Calculated properties

According to r2SCAN+rVV10, the reaction HfCl3* → HfCl2* + Cl* (further dissociation; following HfCl4 → HfCl3* + Cl*; the grafted Hf is bonded to one N of the surface) on bare TiN(100) (1.16 nm² cell) has a Bader charge of the reacting Ti atom at the transition state of 1.91 e, a Bader charge of the reacting Hf atom at the transition state of 1.57 e and a Bader charge of the reacting Cl atom at the transition state of -0.72 e.

According to r2SCAN+rVV10, an individual aluminum atom adsorbed on Si(111) whose outermost atoms are each terminated by one chlorine atom (remark: this method missed its lab check on metal adatoms; may depend on the cell and k-mesh) has an Ead, free-atom reference (negative for exothermic adsorption) of -1.554 eV.

At the r2SCAN with HSE06 band edges + a polaron self-interaction correction level, Ca incorporated on the Zr sublattice (CaZr) in ferroelectric orthorhombic ZrO2 (remark: a charge may not be stable; the host's gap may be too narrow; the carriers probably lie mostly on the host's atoms) shows an acceptor ionization energy (0/−) of 0.98 eV, a transition level ε(0/−) measured down from the CBM of 4.52 eV, a transition level ε(−/2−) measured from the VBM of 1.02 eV and a transition level ε(−/2−) measured down from the CBM of 4.48 eV.

According to r2SCAN+rVV10, a freestanding rutile-type SnO2 (P42/mnm) nanosheet with (100) faces and a thickness of 6 cation layers (clean slab) (remark: not checked against measurements) has a surface stress fxx (x along the 3.20 Å cell edge, tensile > 0) of 4.79 N/m, a surface stress σs perpendicular to the 3.20 Å cell vector (negative if compressive) of -0.21 N/m and an absolute value of the shear surface stress τxy with x parallel to the 3.20 Å lattice vector of 0.00 N/m.